First-principles data

Q: What does HSE06 hybrid DFT give for Al on Si's site next to Al on Si's site in β-Si3N4 [P63/m] (in its lowest form at each charge) (remark: not checked against measurements)?
A: The relaxation volume (charge 0) is 6.7 Å³, the slope of the formation energy with tensile biaxial strain in the (001) plane (charge 0) is -304 meV/%, the slope of the formation energy with tensile strain under uniaxial stress along [100] (charge 0, minimum over orientations) is -113 meV/% and the slope of the formation energy with tensile strain under uniaxial stress along [100] (charge 0, maximum over orientations) is -71 meV/%.

Q: What does HSE06 on r2SCAN geometries give for an O atom (bonded to 3 In and 1 Ga; 2.75 Å from the defect) at an O vacancy holding two H (charge +2; as one H on metal and a hydroxyl; the missing O was bonded to 3 In and 1 Ga; nearest metals In at 2.1 Å, In at 2.2 Å, Ga at 2.4 Å, In at 2.4 Å and Ga at 3.7 Å) in amorphous In-Ga-Zn oxide (In:Ga:Zn = 3:2:1) (remark: such values missed their lab check; a learned potential made the glass)?
A: The quadrupole coupling C_Q of ¹⁷O is -1.61 MHz.

Task: estimate the rev-vdW-DF2 result for the reaction H2O* → OH* + H* on Mo(110) precovered with 2.3 acac per nm² (1.75 nm² cell, acac: acetylacetonate) (remark: this method missed its lab check on clean surfaces' barriers; the layer has a lower arrangement that the search missed; the barrier may be too high, as the path starts above the reactants' lowest state; any barrier to entering the layer is left out).
Answer: energy of the transition state relative to the gas-phase reactant -0.13 eV

Q: What does r2SCAN+rVV10 give for the band of the bend of OH bonded to Hf (one mode per cell) at the reacting site before the step O-H* + O-Hf(OH)3* → (O)2Hf(OH)2* + H2O (earlier: HfCl4 binds at O-H and loses Cl as HCl, then H2O replaces the grafted group's Cl with OH, releasing HCl (three times)) on hydroxylated α-Al2O3(0001), with 15.3 bridging OH per nm² (1.4 nm² cell) (remark: such values missed their lab check in r2SCAN+rVV10; less sure, as it couples to atoms that were held)?
A: The harmonic wavenumber is 481 cm-1.

Q: What does r2SCAN meta-GGA give for interstitial H near the interface of SiO2 on relaxed Si0.25Ge0.75(001) (0.6 Å deep in Si0.25Ge0.75 from interface 2, bonded to 2 Si in the +1 charge state and to 1 Si in the -1 state) (remark: one site in one model; its rebonding leaves an atom further out short of a bond; the same calculation in HSE06 missed its lab check)?
A: The effective correlation energy U (charge 0) is -0.56 eV.

Task: estimate the LAK on r2SCAN geometries result for an O atom (bonded to 3 In; 3.64 Å from the defect) at an O vacancy (charge 0; the missing O was bonded to 2 In and 1 Ga; nearest metals In at 1.7 Å, In at 1.9 Å, Ga at 2.0 Å, In at 3.6 Å and In at 3.8 Å) in a-In-Ga-O (cation ratio In:Ga = 2:1) (remark: such values missed their lab check; a learned potential made the glass).
Answer: quadrupole coupling C_Q of ¹⁷O 4.90 MHz

Q: What does r2SCAN+rVV10 give for cation-deficient rocksalt ZnO with 12.5% Y and 6.25% compensating vacancies on the cation sublattice (relaxed lattice parameters and positions (zero stress), one Zn39Y6O48 SQS, no configurational averaging)?
A: The effective coordination number of Zn is 5.6, the mean bond length of Zn is 2.124 Å, the effective coordination number of Y is 5.7, the mean bond length of Y is 2.237 Å, the effective coordination number of O is 5.3 and the mean bond length of O is 2.138 Å.

Task: estimate the r2SCAN meta-GGA result for substitutional F at the O site in low-density amorphous InGaZnO4 (ρ = 5.53 g/cm³) (nearest neighbors of the original O atom: Zn (2.07 Å), In (2.09 Å), In (2.15 Å), Zn (2.17 Å)) (remark: a learned potential made the glass; not checked against measurements; one site in one model).
Answer: Fermi level, counted upwards from the conduction band minimum, at which the ion takes two electrons and parts into a neutral O vacancy and a distant ion (charge +1) 0.35 eV

Task: estimate the DD-RSH-CAM result for vanadium (V, which isn't a vacancy) on Li's site in ferroelectric LiNbO3 [R3c] (remark: less sure for a partly filled d or f shell; this method missed its lab check).
Answer: transition level above valence band (+4/+3) 2.10 eV, transition level below conduction band (+4/+3) 4.09 eV, transition level above valence band (+3/+2) 2.85 eV, transition level below conduction band (+3/+2) 3.34 eV, transition level above valence band (+2/+1) 4.60 eV and transition level below conduction band (+2/+1) 1.59 eV

Task: estimate the r2SCAN meta-GGA result for As_{i} migration in orthorhombic disilicon dinitride oxide [Cmc2_1] (path: the lowest for long-range travel along one line, charge +1) (remark: a change of spin could lower the barrier; a rival form or path lies close; not checked against measurements).
Answer: lowest principal value of the saddle's elastic dipole less the ground state's orientation average (positive if it expands the crystal) -4.1 eV, middle principal value of the saddle's elastic dipole less the ground state's orientation average (positive if it expands the crystal) 0.2 eV and highest principal value of the saddle's elastic dipole less the ground state's orientation average (positive if it expands the crystal) 3.8 eV

Q: What does r2SCAN ΔSCF on r2SCAN+rVV10 geometries give for a surface O atom (bonded to H and Ti, and to Al of the adsorbate; donating an H bond to O; 0.1 Å below the adsorbate-free surface's top heavy atom) beside the adsorbed product of the step O-H* + AlMe2(OiPr) → O-AlMe(OiPr)* + CH4 on hydroxylated (001) surface of anatase TiO2 with 4.7 terminal OH groups per nm² (coverage 0.78 × 10¹⁴ cm⁻²) (remark: its lab check passed, but had no case like this; the real surface's full reconstruction is left out; the product may have lower forms)?
A: The core-level O 1s binding energy (from the vacuum level of the adsorbate-free surface, calibrated to one measured line) is 537.53 eV, the core-level O 1s binding-energy shift (relative to the substrate's own line) is 1.88 eV, the initial-state part of the O 1s shift (relative to the substrate's own line) is 0.47 eV and the final-state (screening) part of the O 1s shift (relative to the substrate's own line) is 1.41 eV.

Task: estimate the HSE06 hybrid DFT result for C on Si's site next to interstitial Na in α-quartz SiO2 [P3221] (charge 0, spin 1/2, about C1 symmetry, nucleus: Si with 4 O at 1.60 to 1.65 Å, 2.65 Å from the atom with the most spin) (remark: the isotropic part lacks core polarization).
Answer: isotropic ²⁹Si hyperfine coupling a -18.1 MHz and axial ²⁹Si hyperfine coupling b (A∥ = a + 2b) -2.02 MHz